Simulation summary

When the gas-phase reaction YCl3(C2H4) → YCl3 + C2H4 is calculated with PBE0-D3(BJ), the Y-C bond distance to the departing ligand in the reactant complex is 2.846 Å, the total Mayer-Wiberg bond order to the leaving ligand is 0.30, the net charge on the dissociating ligand in the undissociated reactant from Bader analysis is 0.06 e and the D_e (frozen fragment geometries) is 84 kJ mol⁻¹. We ran r2SCAN-D4//ωB97X-D3(BJ) on the gas-phase dissociative ionization e⁻ + W(tBu)F5 → W(tBu)F4⁺ + F + 2 e⁻ (remark: not checked against measurements) and found that its minimum energy thermochemically required for the reaction at 0 K is 12.10 eV. When a Cl atom (bonded to Mo, and to 2 Ru of the surface; one of 2 alike) of intact adsorbed MoCl5 on bare Ru(0001) (coverage 0.99 per nm²) is calculated with RPBE ΔSCF on r2SCAN+rVV10 geometries (remark: not checked against measurements), the Cl 2p3/2 binding energy shift relative to Cl bonded to H in gas-phase HCl (work function of the adsorbate-free surface added) is -3.65 eV. When the etch step (*Ge)2GeCl2 → the surface without it + GeCl2(g) (GeCl2 leaving; once the site has reacted with 1 Cl2) on (2×1) Ge(100) with Cl on every dimer atom, one each (lateral cell area of 1.28 nm²) is calculated with transition-state theory on r2SCAN+rVV10 (remark: this method missed its lab check on barriers; a lower path may exist; includes the strain of a crowded layer; the products lie above the transition state), the log10[k(25 °C)/s⁻¹] for crossing the barrier is 0.4, the log10[k(250 °C)/s⁻¹] for crossing the barrier is 6.1 and the log10[k(600 °C)/s⁻¹] for crossing the barrier is 9.2. When an O atom (bonded to 2 In and 1 Ga; 3.44 Å from the defect) at interstitial H (charge +1; as a hydroxyl; nearest metals Zn at 2.2 Å, Ga at 2.4 Å, In at 2.7 Å, Ga at 2.8 Å and In at 2.9 Å) in InGaZnO4 (amorphous) is calculated with HSE06 on r2SCAN geometries (remark: such values missed their lab check; a learned potential made the glass), the nuclear quadrupole coupling constant C_Q of ¹⁷O is 6.15 MHz. When the gas-phase reaction InMe3(NH2Me) → InMe3 + MeNH2 is calculated with CCSD(T)//PBE0-D3(BJ), the bond dissociation enthalpy at 298 K is 73.7 kJ mol⁻¹. When a complex of substitutional Zn and interstitial Cu (Zn_Si–Cu_i) in Si (silicon) (charge +1, spin 1, about C3v symmetry, nucleus: Si with 4 Si at 2.35 to 2.38 Å and 1 Cu at 2.55 Å, 2.35 Å from the atom with the most spin, mean of 3 alike) is calculated with r2SCAN on HSE06 geometries (remark: the ground state is unsure; probably depends on the cell's size; the isotropic part lacks core polarization), the Si-29 contact hyperfine constant is 3.43 MHz and the axial component b of the ²⁹Si hyperfine tensor (A∥ = a + 2b) is -0.89 MHz. When a Sn atom (bonded to 4 Cl, and to N of the surface) of intact adsorbed SnCl4 on NH2- and NH-covered beta-phase Si3N4(0001) (6.0 and 6.0 per nm², respectively) (adsorption density 0.67 nm⁻²) is calculated with r2SCAN on r2SCAN+rVV10 geometries (remark: less sure, as electrons probably drifted into a level that the hole pulls down), the QTAIM charge of Sn in the presence of the core hole, including the hole's charge is 2.25 e and the gain in QTAIM electron population of the adsorbate due to the core hole (exaggerates the charge transfer) is 0.28. We ran transition-state theory on optB88-vdW//r2SCAN+rVV10 on the reaction [C2H3O2]* + MoCl5 → Cl* + [C2H3O2]MoCl4* at a full inhibitor layer of acetic acid (bound by AcOH + OH* → C2H3O2* + H2O; 5.6 per nm²) on native copper oxide modeled as Cu2O(100) with 5.6 bridging OH nm⁻² (surface cell area 1.43 nm², p = 10 Pa) (remark: not checked against measurements; from a constrained structure, not a true saddle; its electronic state is in doubt; the top may be a constrained point on the way into the layer; with estimated vibrations) and found that its Arrhenius activation energy of the reaction from the adsorbed state at 400 °C is 0.70 eV, its log10 of the surface reaction rate constant relative to the adsorbed state, k in s⁻¹, T = 400 °C is 7.3, its log10 k_r (reverse reaction, k_r in s⁻¹) at 400 °C is 8.8 and its log10 of the gross forward rate per site in s⁻¹ at 400 °C, not corrected for the reverse reaction is 1.2. We ran r2SCAN+rVV10 on Mg/Hf co-substituted wurtzite GaN with cation-site fractions of 16.7% Mg and 16.7% Hf ((0001) epitaxial film, -2% biaxial strain, alloy modeled by one Ga32Mg8Hf8N48 SQS) (remark: not checked against measurements) and found that its stiffened longitudinal acoustic velocity along c is 6.88 km s⁻¹. When the reaction AlH(CH3)2Br* + TiBr3* → Ti(CH3)Br3* + AlH(CH3)Br* on Al-terminated γ-TiAl(110) is calculated with rev-vdW-DF2 (remark: this method missed its lab check; a bond is so stretched that an adsorbate may be little more than its pieces; the path may rise further; the barrier may be far too high, as the path may not begin at the reactant's lowest pose; only an estimate, as no saddle converged), the E_TS − E_IS, with the reactants adsorbed separately as the initial state is 0.37 eV. When the (111) surface of RhAl in Pm-3m (outer planes as cut: Rh/Al/Rh/Al at depths of 0.0/0.9/1.7/2.6 Å) is calculated with RPBE//rev-vdW-DF2 (remark: not checked against measurements), the work function Φ is 4.50 eV. When the asymmetric 45.0° grain boundary (4 -4 1)/(-1 -14 10) (Σ99) in fcc Rh is calculated with RPBE (remark: not checked against measurements), the specific grain boundary energy is 1.5 J m-2. We ran DFT-r2SCAN on a complex of an As substitutional on Si and an O vacancy (AsSi–VO) in low quartz (silica) (in the q = -1 charge state) and found that its q_Bader(Si) averaged over 2 atoms 3.9 Å from the defect center is 3.21 e and its net Bader charge of one oxygen atom located 4.9 Å from the centre of the defect is -1.62 e. When a Ge vacancy near the interface of SiO2 on Si0.75Ge0.25(001) strained to Si (7.7 Å into the Si0.75Ge0.25 from interface 1, at a site bonded to 1 Ge + 3 Si) is calculated with DFT-r2SCAN (remark: one site in one model; shallow levels aren't counted), the stable charge state at the VBM of Si0.75Ge0.25 is 0.00 e and the most stable defect charge when the Fermi energy is at the bottom of the Si0.75Ge0.25 conduction band is -2 e. We ran r2SCAN + T-matrix and Boltzmann transport on La on Si's site in 3C-SiC in F-43m (charge -1, no free-carrier scattering, 1e20 defects/cm³) (remark: this method missed its lab check on dopants that give free carriers; the defect's scattering is probably a little low; may not be converged in the phonon mesh) and found that its decrease in the lattice contribution to the thermal conductivity at 300 K is 66 % and its defect-induced thermal resistivity at 300 K is 3.9 m K/kW. When a N substitutional on O (NO) in rutile germanium dioxide in #136 is calculated with r2SCAN with HSE06 band edges (remark: this method missed its lab check), the highest stable charge state is 0.00 e and the minimum stable charge state is -1 e. When gaseous SnMe(OMe)2 (name: dimethoxo(methyl)tin) is calculated with binary-encounter-Bethe (BEB) theory on Hartree-Fock orbitals with an ωB97M-V threshold (remark: not checked against measurements), the peak value of the total electron ionisation cross-section Q_ion is 15.1 Å² and the electron impact energy at maximum σ_ion is 78 eV. When a freestanding (01-12)-oriented α-Al2O3 (corundum structure, R-3c) film 8 cation layers thick (reference cell for hkl: 4.8 × 4.8 × 13.0 Å, adsorbate loading per face: 2 H2O per 24 Å²) is calculated with r2SCAN on r2SCAN+rVV10 geometries (remark: not checked against measurements; sensitive to the arrangement of H), the absolute value of the vacuum-level discontinuity across the film is 0.01 eV. We ran r2SCAN+rVV10 on the reaction B-O + HCl → B-Cl + H-O of one molecule with one B-O bond in borophosphosilicate glass with three B and two P to 14 Si (modelled as Si28B6P4O75) (at one 1.36 Å bond picked as typical, with the attacked B bonded to 3 O, and the leaving O to 1 B and 1 Si at an angle of 137° to the bond) (remark: not checked against measurements; the glass is a bond-switching model) and found that its relative energy ΔE of the reactant complex (free gas + empty glass = 0) is -0.13 eV. When one CH4 molecule in amorphous carbon-doped silicon oxide (SiCOH) with a methyl/Si molar ratio of two thirds (represented by Si27C18O45H54) (guest at the transition state in a single cell's bottleneck, centred 2.17 Å from the closest atom of the undisturbed network, shortest nonbonded contact H···H = 2.23 Å) is calculated with r2SCAN+rVV10 (remark: the glass is a bond-switching model), the net Bader charge on the molecule is -0.01 e, the r_max (longest bond in the molecule) is 1.091 Å, the maximum displacement magnitude among the glass matrix atoms is 1.28 Å and the glass-network distortion energy ΔE_dist is 0.20 eV. When the formation of SiH3(NH2) and SiCl(NH2)3 from HCl and Si(NH2)3(NHSiH3) in aqueous solution (purely implicit solvation in pure water, undissociated molecules at 1 M) is calculated with LC-ωPBE-D3(BJ)/SMD//B3LYP-D4 (remark: checked against only a few measurements), the change in Gibbs energy on reaction at 25 °C is -43.2 kJ mol⁻¹. When oxygen vacancy with incorporated hydrogen near the interface between amorphous Al2O3 and the amorphous InGa3Zn2O8 beneath it (4.9 Å from interface 1 on the amorphous InGa3Zn2O8 side) is calculated with DFT-HSE06 (remark: one site in one model), the net spin moment, q = +1 is 0.00 Bohr magnetons, the shortest bond distance from the H atom, to a neighbouring In, charge state +1 is 1.769 Å and the IAO charge of the H atom, charge state +1 is -0.21 e. When the reaction Co(iPr-amd)* → Co* + iPr-amd* on Al/Co-terminated CoAl(110) (iPr-amd: N,N'-diisopropylacetamidinate) is calculated with harmonic transition-state theory on r2SCAN+rVV10//rev-vdW-DF2 (remark: the same calculation in rev-vdW-DF2 missed its lab check on barriers; the energy of spin polarization is rev-vdW-DF2's; the program warned about an electronic state; the slab's lower magnetic state isn't used), the log10 of the rate constant of the forward reaction in s⁻¹ at 200 °C is 5.4, the log10 of the rate constant of the forward reaction in s⁻¹ at 300 °C is 6.8, the log10 of the rate constant of the forward reaction in s⁻¹ at 400 °C is 7.7 and the log10 of the reverse rate constant in s⁻¹ at 300 °C, per site at unit coverages is 8.9. We ran PBE0-D3(BJ)//ωB97X-D3(BJ) on the gas-phase dissociative ionization e⁻ + TiCl3(NMe2) → TiCl3 + NMe2⁺ + 2 e⁻ (remark: not checked against measurements; a ground state's spin is unsure; the ion is taken intact, though it has a lower isomer) and found that its minimum energy thermochemically required for the reaction at 0 K is 11.68 eV. We ran B2GP-PLYP-D3(BJ)//ωB97X-D3(BJ) on the gas-phase dissociative ionization e⁻ + Ge(OH)(Me-amd) → Ge(OH)⁺ + Me-amd + 2 e⁻ (Me-amd: N,N'-dimethylacetamidinato) (remark: not checked against measurements) and found that its minimum energy thermochemically required for the reaction at 0 K is 10.65 eV. We ran r2SCAN-D4//ωB97X-D3(BJ) on the gas-phase ligand exchange Cu(acac)2 + AlH(CH3)2 → CuH(acac) + Al(acac)(CH3)2 (acac: acetylacetonate) (remark: not checked against measurements) and found that its transition-state enthalpy at 298 K (relative to the separated reactants, doublet path, step 2 of 2) is -118.8 kJ/mol. We ran LC-ωPBE-D3(BJ)/SMD//B3LYP-D4 on the aqueous cleavage of the Si-Si bond of SiH2(OH)-SiH2OH (a cluster model of silicon) by water (3 further explicit waters, in pure water, an alternative to the lowest path found, associative path) (remark: this method missed its lab check) and found that its Δ‡G at 25 °C (greatest increase from the reactants or any preceding local minimum) is 125.9 kJ mol⁻¹. We ran HSE06 + one-dimensional multiphonon theory on Mn on Ga's site in wurtzite GaN in P63mc (net spin 3 μB at charge +1 and 4 μB at charge 0) (remark: from an extrapolated curve; other routes probably dominate; such values missed their lab check badly, and real capture can be far faster) and found that its electron-capture cross section of the +1 charge state at 300 K, direct multiphonon process is 3.9e-23 cm², its electron-capture cross section of the +1 charge state at 150 K, direct multiphonon process is 1.4e-23 cm², its electron-capture cross section of the +1 charge state at 450 K, direct multiphonon process is 2.1e-22 cm², its C_n (300 K, direct multiphonon capture, defect charge q = +1 before capture) is 1e-15 cm³/s and its E_σ for electron capture near 300 K, initial charge state q = +1 is 0.08 eV. We ran HISS on interstitial molecular O2 in amorphous indium zinc oxide (In:Zn = 1:1) (remark: a learned potential made the glass; not checked against measurements, and a related check on crystals missed; the sites that gave a value needn't be typical) and found that its standard deviation of the (0/-1) charge transition level across sites adjacent to voids is 0.43 eV. When free-standing h-BN monolayer with one B vacancy, the 3 atoms bordering it swapped for O, plus one Ta adatom is calculated with RPBE on r2SCAN+rVV10 geometries (remark: not checked against measurements; a trap on the path costs more to leave; assumes that the spin changes freely), the penetration barrier through the sheet from the landing site is 0.67 eV. We ran HSE06 on r2SCAN geometries on a Ga atom (neighbours O at 1.89, 1.92, 2.01 and 2.08 Å; H at 1.53 Å; nearest metal Ga at 2.77 Å; 1.53 Å from the defect) at an O vacancy holding two H (charge 0; as two H on metals; the missing O was bonded to 3 Ga; nearest metals Ga at 2.0 Å, Ga at 2.0 Å, Ga at 2.5 Å, Ga at 3.2 Å and Ga at 3.6 Å) in amorphous In-Ga-O with In:Ga = 1:5 (remark: such values missed their lab check; a learned potential made the glass) and found that its nuclear quadrupole coupling constant C_Q of ⁷¹Ga is -35.1 MHz and its EFG asymmetry parameter η is 0.21.